First-principles data

Within r2SCAN, Be26Si3P16 (C222) is found to have a ΔHf of -0.24 eV atom⁻¹.

Within r2SCAN+rVV10, rhombohedral AgSnTe₃ (R3m) is found to have a ΔHf of -0.09 eV atom⁻¹.

Within r2SCAN, cubic Y₃InN₄ (Pm3̄m) is found to have a ΔHf of -1.42 eV atom⁻¹.

Within r2SCAN+rVV10, trigonal Cu₅AgP₂ (P31m) is found to have a ΔHf of 0.01 eV atom⁻¹.

orthorhombic SrNi₂C₂ (Amm2) was studied in r2SCAN, where its ΔHf equals 0.04 eV atom⁻¹.

hexagonal VCuSi₂ (P6₃/mmc) was studied in r2SCAN, where its ΔHf equals -0.01 eV atom⁻¹.

orthorhombic La₃RuAs₅ (Cmce) (without spin polarization) was studied in r2SCAN+rVV10, where its ΔHf equals -1.26 eV atom⁻¹.

Within r2SCAN, La3Rh2Pt (P63/mcm) is found to have a ΔHf of -0.95 eV atom⁻¹.

triclinic AuIr₂O₂F₈ (P1̄) was studied in r2SCAN, where its ΔHf equals -1.30 eV atom⁻¹.

Within r2SCAN+rVV10, monoclinic Zn₂Sc₂S₅ (Cm) is found to have a ΔHf of -1.65 eV atom⁻¹.

Ga2Ge2O4(CO3)2(O2) (C2) was studied in r2SCAN+rVV10, where its ΔHf equals -1.50 eV atom⁻¹.

orthorhombic Na₃P (Pmmn) was studied in LAK, where its ΔHf equals -0.41 eV atom⁻¹. In the lab, Na3P (Na3As type, P63/mmc) shows a formation enthalpy of -32 kcal/mol.